Computed values

Compound & Space group & Case & Method & Surface energy [J/m²] \\
\hline
zirconium triiodide (ZrI$_3$) & P6$_3$/mcm & (11$\bar{2}$0) face, outermost layer I (out of 3 I), subsurface 2 I (out of 3 I) and 2 Zr & r2SCAN+rVV10 & 0.1 \\
CaMoF$_6$ & R$\bar{3}$ & (0001) face, outermost layer a half layer of Ca, subsurface 3 F & r2SCAN+U & 0.5 \\
Y2AlGe3 & Pnma & (001) surface, ending in Y over Ge & r2SCAN & 1.0 \\
Y$_4$Rh$_3$Zn & Pmmm & (011) face, outermost layer a half layer of YZn, subsurface YRh & r2SCAN & 1.4 \\
FeNiAl$_2$ & P4/mmm & (110) face, outermost layer a half layer of FeNi, subsurface 2 Al & r2SCAN & 2.6 \\
Sr2CuMnO3S & P4/nmm & (001) surface, ending in O over Sr & r2SCAN & 0.8 \\
LaPdP & P6$_3$/mmc & (0001) face, outermost layer a half layer of La, subsurface PdP & r2SCAN & 1.4 \\
K2PdSe2 & Immm & (011) surface, ending in K over Se & r2SCAN+rVV10 & 0.4 \\
Ba2CuGe2O7 & P-421m & (201) surface, ending in O over O, O, O, Ge, Ge and Ba2O & r2SCAN & 0.7 \\
rock-salt strontium sulfide & - & (100) face, outermost layer SrS, subsurface SrS & r2SCAN+rVV10 & 0.6 \\
BaTaSe$_3$ & P6$_3$/mmc & (11$\bar{2}$0) face, outermost layer Se, subsurface BaTaSe & r2SCAN+rVV10 & 0.4 \\
Cs$_2$HgO$_2$ & I4/mmm & (110) face, outermost layer Cs$_2$HgO$_2$, subsurface Cs$_2$HgO$_2$ & r2SCAN+rVV10 & 0.2 \\
DyNi2P2 & I4/mmm & (103) surface, ending in Ni over P & r2SCAN & 1.1 \\
ordered Cd$_{0.5}$Zn$_{0.5}$Se & R3m & (11$\bar{2}$0) face, outermost layer CdZnSe$_2$, subsurface CdZnSe$_2$ & r2SCAN+rVV10 & 0.5 \\
NiAs-type chromium antimonide & - & (10$\bar{1}$0) face, outermost layer Sb, subsurface 2 Cr & r2SCAN & 1.1 \\
normal spinel magnesium orthotitanate & - & (100) face, outermost layer a half layer of Mg$_2$O$_4$, subsurface Ti & r2SCAN & 1.5 \\